## SnPbGe2Te6 (P312)
LAK results
D(E) averaged from about 0.4 eV below to about 0.4 eV above EF: 0.261 states/eV per atom

## ordered CoSn0.25Si1.75 (P-43m)
PBEsol results
D(E) averaged from about 0.4 eV below to about 0.4 eV above EF: 0.351 states/eV per atom
maximum zone-centre vibrational frequency of the computational cell: 386.3 cm-1
energy relative to the composition-weighted average of CoSi2 and CoSn2 in their Fm-3m forms: 86.29 meV atom⁻¹

## Mn3Co (Pm-3m)
HISS results
remark: doubtful
D(E) averaged from about 0.4 eV below to about 0.4 eV above EF: 0.580 states/eV per atom

## TiTaMoAl (Cmm2)
PBEsol results
D(E) averaged from about 0.4 eV below to about 0.4 eV above EF: 0.561 states/eV per atom
maximum zone-centre vibrational frequency of the computational cell: 327.7 cm-1

## Sc2PdZn (Immm)
HISS results
D(E) averaged from about 0.4 eV below to about 0.4 eV above EF: 0.461 states/eV per atom

## Hf4AsPTe4 (C2/m)
rev-vdW-DF2 results
D(E) averaged from about 0.4 eV below to about 0.4 eV above EF: 0.339 states/eV per atom

## Al3GaN2AsSb (Pmm2)
SCAN results
D(E) averaged from about 0.4 eV below to about 0.4 eV above EF: 0.155 states/eV per atom

## SrCa3Ag6Al2 (R3m)
PBEsol results
D(E) averaged from about 0.4 eV below to about 0.4 eV above EF: 0.507 states/eV per atom